Within r2SCAN, the (11-1) surface of LaAu3Ge [Cm] (ending in Au over Ge) is found to have an E$_{vac}$ − E$_F$ of 4.5 eV.
Within r2SCAN+U, the (001) face of monoclinic Sr$_2$CrMoO$_6$ [C2/m, monoclinic] (terminated by half a layer of Cr over O) is found to have an outward relaxation of surface Cr atoms relative to the slab center of -0.39 angstrom.
Within r2SCAN, the (100) face of B11 ZrAg [P4/nmm, tetragonal] (terminated by half a layer of ZrAg over ZrAg) is found to have an E$_{vac}$ − E$_F$ of 3.3 eV.
Within r2SCAN+U, the (110) surface of Ca2Mn3O8 [C2/m] (ending in O over O and Ca) is found to have an energy of occupied surface states above the valence band maximum of 0.43 eV, an E$_{CBM}$ − E$_{SS}$ (lowest unoccupied surface state) of 0.24 eV and a directionally averaged tensile surface stress of 1.2 N/m.